Simulation summary

[rev-vdW-DF2] In2SeS [P-6m2]: cell volume per atom = 28.4 Å3/atom
[sX-LDA] SrPdP6 [C2/m]: cell volume per atom = 20.2 Å3/atom
[HSEsol] Sc3Al [Pm-3m], lattice fixed to that of Sc3Sn: theoretical bandgap = 0.00 eV
[PET-OMat-S (machine-learned potential)] Pb2RuTaO6 [P4/mmm], biaxially strained by -2% in the (110) plane: cell volume per atom = 12.9 Å3/atom
[SOGGA11] Nb2MoAl [Fm-3m]: cell volume per atom = 16.7 Å3/atom
[PBEsol+D3(BJ)] In5P2As2Sb [C2]: cell volume per atom = 27.2 Å3/atom
[DFT (r2SCAN)] PbMg2S3 [P3m1]: cell volume per atom = 26.2 Å3/atom
[MACE-MPA-0 (machine-learned potential)] LiTiPb2O6 [R3]: cell volume per atom = 13.8 Å3/atom
[PBE0] AgBiTe2 [R3m] (remark: doubtful: it relaxed to a cell whose proportions differ from the given one's by over 8%): theoretical bandgap = 1.62 eV [experiment: AgBiTe2 (rocksalt (B1), Fm-3m): band gap 0.3 eV]
[hybrid DFT (HSE06)] LaAu2Li2 [I4/mmm], +1.6% biaxial strain in the (001) plane, other dimensions held: theoretical bandgap = 0.00 eV
[DFT (PBEsol)] Ag2HgSiOTe3 [Cm] (remark: doubtful: the gap is so narrow that the bands may be inverted): effective mass of electrons = 0.11 m0
[MACE-MPA-0 (machine-learned potential)] Ta4Fe2NiPtSn4 [I-4]: lowest optical-branch frequency at the BZ center (negative for an imaginary mode) = 80.13 cm-1